First-principles data

## NaMgAs [P4/nmm]
LDA+SOC results
calculated minimum vertical band gap: 0.705 eV

## CdBi2Se4, two-dimensional (2D) nanosheet
HSE06+D3(BJ) results
VBM depth below vacuum: 6.13 eV

## HfZr2Ti2N5 [C2/m]
DFT (PBE) results
V/N: 11.1 Å^3/atom

## SnSi4C3Ge2 [R3m], P = 6 GPa
DFT-LDA results
V/N: 14.4 Å^3/atom

## SrFeNiO4 [Cm]
PBE+U results
maximum local spin moment: 4.140 Bohr magnetons

## CdGeNBi [P3m1]
DFT (PBE) results
remark: without LO-TO splitting
maximum zone-center phonon frequency (no LO-TO splitting): 593 cm-1

## In2AlAs3 [P3m1], at the lattice parameters of In2AlSb3
B3LYP results
remark: doubtful: the k-mesh, or the interpolation on it, may be too coarse
calculated band gap: 0.66 eV

## NiFe2 [P-3m1]
MACE-MPA-0 (machine-learned potential) results
V/N: 11.7 Å^3/atom

## Ti4InAlO2 [P-6m2], +1.6% (10-10) biaxial strain, out-of-plane dimension fixed
CHGNet 0.3.0 (machine-learned potential) results
E_strained − E_unstrained: 5.368 meV/atom
mean in-plane normal stress in the tension-positive convention: 3.715 GPa

## ZrW3Si2Ge2 [Pmm2]
PET-OMat-S (machine-learned potential) results
remark: doubtful: it relaxed to a cell whose proportions differ from the given one's by over 8%
enthalpy of formation: -0.03 eV atom⁻¹

## Na2ZnGeO4 [Pmm2]
MACE-MPA-0 (machine-learned potential) results
lowest optical phonon frequency at Γ (imaginary shown as negative): -316.6 cm-1

## MnFePt6 [P4/mmm]
SevenNet-0 (machine-learned potential) results
elastic stiffness coefficient c44: 58.66 GPa

## BaSrMn2O6 [P-6m2], spins antiparallel between neighbouring (0001) planes
DFT (PBEsol) results
maximum local spin moment: 2.380 Bohr magnetons
ΔE vs. FM start: -288.7 meV per Mn atom

## ScAlTe2H2 [Pmm2], P = 4 GPa
DFT (PBEsol) results
longest H bond length in the first coordination shell: 1.896 angstrom
dilatation ΔV/V: -6.156 %

## SiGe7 [Cm]
GFN1-xTB (tight binding) results
V/N: 24.0 Å^3/atom

## TaMoB4 [Pmmm]
MACE-MPA-0 (machine-learned potential) results
V/N: 9.0 Å^3/atom